Computed values

amorphous form of InGaZnO4, O atom (bonded to 4 Zn; 3.42 Å from the defect) at an O vacancy (charge +2; the missing O was bonded to 2 Ga and 1 Zn; nearest metals Ga at 2.1 Å, Zn at 2.2 Å, Ga at 2.6 Å, Zn at 3.0 Å and In at 3.2 Å) by LAK on r2SCAN geometries (remark: such values missed their lab check; a learned potential made the glass) => C_Q(¹⁷O) 2.21 MHz